Simulation summary

monoclinic lanthanum scandium tantalum oxide (LaScTa₂O₈) (P2, no. 3); PBE; ΔE_f: -3.19 eV atom⁻¹
tetragonal barium calcium hafnium oxide (Ba₂CaHf₃O₉) (P4/mmm, no. 123); LDA (remark: doubtful: it includes the strain energy of another functional's geometry); ΔE_f: -3.79 eV atom⁻¹
orthorhombic niobium vanadium silicide (NbV₃Si₄) (Pmmm, no. 47); PBEsol; ΔE_f: -0.38 eV atom⁻¹
rhombohedral silver nickel chromium oxide (Ag₂NiCr₃O₈) (R-3m, no. 166); PBE+U; ΔE_f: -1.55 eV atom⁻¹
triclinic Fe₃SeO₆ (P-1, no. 2); PBE+U; ΔE_f: -1.38 eV atom⁻¹
tetragonal GaIn₂As₂Sb (I4mm, no. 107); PBE; ΔE_f: 0.05 eV atom⁻¹
RuPtS4 (Cmmm); PET-OMat-S (machine-learned potential); ΔE_f: -0.13 eV atom⁻¹
CuAu-ordered AlGaN₂ (P-4m2, no. 115); PBEsol; ΔE_f: -1.06 eV atom⁻¹